Formula & System & Theory & Remark & Bader charge of the attacked Si [e] & Bader charge of the leaving N [e] & Bader charge of the molecule's N [e] & Bader charge of the transferred H [e] \\
\hline
silicon-rich hydrogenated amorphous silicon nitride (SiN:H) with 13% H (modelled as Si52N56H16) & reaction Si-N + NH3 → Si-NH2 + H-N of one molecule with one Si-N bond, at one 1.83 Å bond picked for a low product, with the attacked Si bonded to 3 N and 1 Si, and the leaving N to 3 Si at angles of 114° and 125° to the bond, with the molecule beside it, before it reacts & r²SCAN+rVV10 & the glass is a bond-switching model & 2.46 & -2.23 & -1.41 & 0.46 \\